## In-Ga-Zn oxide (amorphous, 5:1:3 metal atomic ratio), O atom (bonded to 2 In and 2 Zn; 3.62 Å from the defect) at an O vacancy (charge 0; the missing O was bonded to 2 In, 1 Ga and 1 Zn; nearest metals In at 1.7 Å, In at 1.9 Å, Zn at 2.6 Å, Ga at 3.2 Å and Ga at 3.3 Å)
HSE06 on r²SCAN geometries results
remark: such values missed their lab check; a learned potential made the glass
¹⁷O QCC (C_Q): 2.95 MHz

## amorphous In-Ga oxide (In:Ga = 2:1), O atom (bonded to 4 In at 2.17 to 2.26 Å), defect-free, quenched sample 7
DFT (r2SCAN) results
remark: such values missed their lab check; a learned potential made the glass
¹⁷O QCC (C_Q): -2.93 MHz
EFG tensor asymmetry: 0.60

## amorphous In2O3, O atom (bonded to 3 In at 2.05 to 2.11 Å), defect-free, quenched sample 5
DFT (r2SCAN) results
remark: such values missed their lab check; a learned potential made the glass
¹⁷O QCC (C_Q): 5.41 MHz
EFG tensor asymmetry: 0.14

## amorphous In-Ga oxide (In:Ga = 3:1), O atom (bonded to 3 In and 1 Ga; 2.65 Å from the defect) at interstitial H (charge -1; as a hydroxyl; nearest metals In at 2.4 Å, In at 2.6 Å, In at 2.8 Å, In at 2.8 Å and In at 3.5 Å)
HSE06 on r²SCAN geometries results
remark: such values missed their lab check; a learned potential made the glass; it may ionize in a larger cell; metals trap two of the electrons, and in HSE06 such forms are almost never as stable as charge +1; includes a lasting rearrangement of the glass
¹⁷O QCC (C_Q): 2.62 MHz

## In-Ga-Zn oxide (amorphous, 2:1:2 metal atomic ratio), O atom (bonded to 2 In, 1 Ga and 1 Zn at 2.00 to 2.43 Å), defect-free, quenched sample 6
HSE06 on r²SCAN geometries results
remark: such values missed their lab check; a learned potential made the glass
¹⁷O QCC (C_Q): -3.75 MHz

## amorphous Ga2O3, O atom (bonded to 3 Ga at 1.81 to 2.09 Å), defect-free, quenched sample 5
DFT (r2SCAN) results
remark: such values missed their lab check; a learned potential made the glass; the sign means little, as η is near 1
¹⁷O QCC (C_Q): -5.11 MHz
EFG tensor asymmetry: 0.91

## amorphous indium-zinc oxide (2:1 In:Zn), O atom (bonded to 2 In and 2 Zn; to 1 In and 3 Zn without the defect; 3.99 Å from the defect) at interstitial H (charge +1; as a hydroxyl; nearest metals In at 2.6 Å, In at 2.6 Å, In at 2.9 Å, In at 3.4 Å and In at 3.5 Å)
DFT (r2SCAN) results
remark: such values missed their lab check; a learned potential made the glass
¹⁷O QCC (C_Q): 1.98 MHz
EFG tensor asymmetry: 0.85

## In-Ga-Zn oxide (amorphous, 2:1:3 metal atomic ratio), O atom (bonded to 1 In, 1 Ga and 1 Zn; 3.30 Å from the defect) at interstitial H (charge +1; as a hydroxyl; nearest metals In at 2.7 Å, In at 2.8 Å, Zn at 2.8 Å, Zn at 2.8 Å and Ga at 3.1 Å)
DFT (r2SCAN) results
remark: such values missed their lab check; a learned potential made the glass; includes a lasting rearrangement of the glass
¹⁷O QCC (C_Q): 5.02 MHz
EFG tensor asymmetry: 0.48

## amorphous indium-gallium oxide (1:2 In:Ga), O atom (bonded to 1 In and 2 Ga; 3.54 Å from the defect) at an O vacancy (charge 0; the missing O was bonded to 2 In and 1 Ga; nearest metals In at 1.8 Å, Ga at 1.8 Å, In at 2.5 Å, Ga at 3.6 Å and Ga at 3.6 Å)
HSE06 on r²SCAN geometries results
remark: such values missed their lab check; a learned potential made the glass
¹⁷O QCC (C_Q): 5.14 MHz

## amorphous Ga-Zn oxide (Ga:Zn = 1:5), O atom (bonded to 2 Ga and 2 Zn; to 2 Ga and 1 Zn without the defect; 2.41 Å from the defect) at an O vacancy with one H 2.5 Å away (charge -1; as H on metal; the missing O was bonded to 1 Ga and 3 Zn; the metals nearest to the vacant site are Ga at 1.6 Å, Zn at 1.6 Å, Zn at 1.7 Å, Zn at 2.5 Å and Ga at 3.2 Å)
LAK on r²SCAN geometries results
remark: such values missed their lab check; a learned potential made the glass; metals trap two of the electrons, and in HSE06 such forms are almost never as stable as charge +1
¹⁷O QCC (C_Q): -3.25 MHz

## In-Ga-Zn oxide (amorphous, 3:2:1 metal atomic ratio), O atom (bonded to 1 In and 2 Ga at 1.83 to 2.17 Å), defect-free, quenched sample 7
DFT (r2SCAN) results
remark: such values missed their lab check; a learned potential made the glass
¹⁷O QCC (C_Q): 4.51 MHz
EFG tensor asymmetry: 0.55

## amorphous InGaZnO4, O atom (bonded to 4 In; 2.67 Å from the defect) at an O vacancy with one H 2.7 Å away (charge -1; as H on metal; the missing O was bonded to 1 In and 2 Zn; the metals nearest to the vacant site are Zn at 1.2 Å, Zn at 1.8 Å, In at 2.3 Å, Ga at 2.9 Å and Ga at 2.9 Å)
HSE06 on r²SCAN geometries results
remark: such values missed their lab check; a learned potential made the glass; metals trap two of the electrons, and in HSE06 such forms are almost never as stable as charge +1; the sign means little, as η is near 1
¹⁷O QCC (C_Q): -2.72 MHz

## amorphous In-Zn oxide (In:Zn = 1:3), O atom (bonded to 4 Zn; 3.25 Å from the defect) at interstitial H (charge -1; as a hydroxyl; nearest metals Zn at 2.4 Å, Zn at 2.7 Å, Zn at 2.7 Å, In at 2.8 Å and In at 2.9 Å)
HSE06 on r²SCAN geometries results
remark: such values missed their lab check; a learned potential made the glass; it may ionize in a larger cell; metals trap two of the electrons, and in HSE06 such forms are almost never as stable as charge +1; includes a lasting rearrangement of the glass
¹⁷O QCC (C_Q): -1.59 MHz

## In-Ga-Zn oxide (amorphous, 1:4:1 metal atomic ratio), O atom (bonded to 3 Ga; to 2 Ga without the defect; 3.00 Å from the defect) at interstitial H (charge +1; as a hydroxyl; nearest metals Zn at 2.5 Å, Ga at 2.6 Å, In at 2.6 Å, Ga at 2.8 Å and Ga at 2.8 Å)
DFT (r2SCAN) results
remark: such values missed their lab check; a learned potential made the glass; includes a lasting rearrangement of the glass
¹⁷O QCC (C_Q): 6.46 MHz
EFG tensor asymmetry: 0.20

## amorphous indium-zinc oxide (1:2 In:Zn), O atom (bonded to 1 In and 3 Zn at 1.98 to 2.08 Å), defect-free, quenched sample 6
HSE06 on r²SCAN geometries results
remark: such values missed their lab check; a learned potential made the glass
¹⁷O QCC (C_Q): -3.52 MHz

## amorphous gallium-zinc oxide (1:2 Ga:Zn), O atom (bonded to 1 Ga and 2 Zn; 2.97 Å from the defect) at an O vacancy holding one H (charge +1; as H on metal; the missing O was bonded to 1 Ga and 2 Zn; nearest metals Ga at 1.7 Å, Zn at 1.9 Å, Zn at 3.3 Å, Zn at 3.3 Å and Ga at 3.3 Å)
HSE06 on r²SCAN geometries results
remark: such values missed their lab check; a learned potential made the glass
¹⁷O QCC (C_Q): -5.40 MHz

## amorphous In-Zn oxide (In:Zn = 1:5), O atom (bonded to 1 In and 3 Zn at 1.96 to 2.12 Å), defect-free, quenched sample 5
HSE06 on r²SCAN geometries results
remark: such values missed their lab check; a learned potential made the glass
¹⁷O QCC (C_Q): 2.05 MHz

## In-Ga-Zn oxide (amorphous, 3:1:1 metal atomic ratio), O atom (bonded to 2 In and 2 Zn; 3.60 Å from the defect) at interstitial H (charge -1; as a hydroxyl; nearest metals Zn at 2.4 Å, In at 2.6 Å, Ga at 2.6 Å, In at 2.7 Å and In at 2.9 Å)
HSE06 on r²SCAN geometries results
remark: such values missed their lab check; a learned potential made the glass; metals trap two of the electrons, and in HSE06 such forms are almost never as stable as charge +1; includes a lasting rearrangement of the glass
¹⁷O QCC (C_Q): 2.47 MHz

## amorphous gallium-zinc oxide (2:1 Ga:Zn), O atom (bonded to 2 Ga and 1 Zn at 1.84 to 2.09 Å), defect-free, quenched sample 4
DFT (r2SCAN) results
remark: such values missed their lab check; a learned potential made the glass
¹⁷O QCC (C_Q): 5.73 MHz
EFG tensor asymmetry: 0.34

## In-Ga-Zn oxide (amorphous, 10:1:1 metal atomic ratio), O atom (bonded to 4 In; 3.51 Å from the defect) at interstitial H (charge -1; as a hydroxyl; nearest metals In at 2.5 Å, In at 2.6 Å, In at 2.7 Å, In at 2.7 Å and In at 3.0 Å)
DFT (r2SCAN) results
remark: such values missed their lab check; a learned potential made the glass; it may ionize in a larger cell; metals trap two of the electrons, and in HSE06 such forms are almost never as stable as charge +1; includes a lasting rearrangement of the glass
¹⁷O QCC (C_Q): -3.05 MHz
EFG tensor asymmetry: 0.34

## amorphous indium-zinc oxide (5:1 In:Zn), O atom (bonded to 3 In; 3.29 Å from the defect) at an O vacancy (charge +2; the missing O was bonded to 3 In; nearest metals In at 2.2 Å, In at 2.4 Å, In at 2.7 Å, Zn at 2.9 Å and In at 3.4 Å)
DFT (r2SCAN) results
remark: such values missed their lab check; a learned potential made the glass
¹⁷O QCC (C_Q): 4.56 MHz
EFG tensor asymmetry: 0.55

## amorphous indium-zinc oxide (1:1 In:Zn), O atom (neighbours In at 2.12 Å (which has 5 O), In at 2.14 Å (5 O), Zn at 2.15 Å (4 O), In at 2.19 Å (5 O); 2.6 Å from the defect) at an O vacancy with one H 3.6 Å away (charge -1; as H on metal; the missing O was bonded to 1 In and 3 Zn; the metals nearest to the vacant site are In at 2.0 Å, Zn at 2.1 Å, In at 2.4 Å, In at 2.6 Å and Zn at 3.1 Å)
HSE06 on r²SCAN geometries results
remark: such values missed their lab check; a learned potential made the glass; it may ionize in a larger cell; metals trap two of the electrons, and in HSE06 such forms are almost never as stable as charge +1
¹⁷O QCC (C_Q): 3.09 MHz
EFG tensor asymmetry: 0.85

## In-Ga-Zn oxide (amorphous, 1:1:4 metal atomic ratio), O atom (bonded to 1 Ga and 3 Zn; 3.57 Å from the defect) at interstitial H (charge -1; as H on metal; nearest metals Zn at 1.6 Å, Zn at 1.7 Å, Ga at 3.0 Å, Ga at 3.1 Å and Zn at 3.6 Å)
LAK on r²SCAN geometries results
remark: such values missed their lab check; a learned potential made the glass; usually not the lowest form at this charge; the sign means little, as η is near 1
¹⁷O QCC (C_Q): -1.59 MHz

## In-Ga-Zn oxide (amorphous, 1:2:1 metal atomic ratio), O atom (bonded to 1 In and 2 Ga; 3.92 Å from the defect) at interstitial H (charge +1; as a hydroxyl; nearest metals Ga at 2.4 Å, Ga at 2.5 Å, In at 2.6 Å, Ga at 2.7 Å and In at 3.0 Å)
DFT (r2SCAN) results
remark: such values missed their lab check; a learned potential made the glass
¹⁷O QCC (C_Q): 6.09 MHz
EFG tensor asymmetry: 0.36